DFT results

Formula, Symmetry, Case, Method, Remark, Result
CaMg2PBi, P3m1, +2.4% (11-20) biaxial strain, WC, -, hole conductivity effective mass (directional harmonic mean) 0.174 m_0
Hf3S4Se2, -, "2D sheet, +1.5% in-plane biaxial strain", WC, -, hole conductivity effective mass (directional harmonic mean) 0.216 m_0
lead hafnium titanium oxide (Pb2HfTiO6), P4/mmm, keeping the Pb2HfZrO6 lattice, LDA, doubtful, hole conductivity effective mass (directional harmonic mean) 1.681 m_0
scandium zinc tin oxide (Sc2ZnSnO6), P-6m2, -, PBEsol, -, hole conductivity effective mass (directional harmonic mean) 4.808 m_0
magnesium cadmium zinc selenide (Mg2CdZn3Se6), P3m1, +1% (11-20) biaxial strain, WC, -, hole conductivity effective mass (directional harmonic mean) 0.396 m_0; strain-induced change in total energy 1.325 meV/atom; mean in-plane stress σ_∥ (positive = tensile) 0.836 GPa
AlGaN2, P3m1, -1% uniaxial strain along [1-100], LDA, -, hole conductivity effective mass (directional harmonic mean) 0.600 m_0; strain-induced change in total energy 1.058 meV/atom; uniaxial tensile stress (negative in compression) -3.166 GPa
B2PN, P-4m2, -0.8% (001) biaxial strain, PBE+D3, -, hole conductivity effective mass (directional harmonic mean) 0.271 m_0; strain-induced change in total energy 1.740 meV/atom; mean in-plane stress σ_∥ (positive = tensile) -4.103 GPa
SrPbTi2O6, I-42m, +1% biaxial strain in the (001) plane, BLYP, doubtful, hole conductivity effective mass (directional harmonic mean) 1.617 m_0